First-principles data

Task: estimate the MS-B86bl result for ZrTiCoGe (Pmc2_1, orthorhombic) (remark: doubtful: it includes the strain energy of another functional's geometry).
Answer: energy relative to the composition-weighted average of Zr2CoGe and Ti2CoGe in their Pmc21 forms 23.08 meV/atom

Q: What does PET-OMat-S (machine-learned potential) give for ordered Zr1.5Ti0.5CoGe (Pm, monoclinic) (remark: doubtful: the cell and its end members may not have kept one structure)?
A: The energy relative to the composition-weighted average of Zr2CoGe and Ti2CoGe in their Pmc21 forms is 10.97 meV/atom.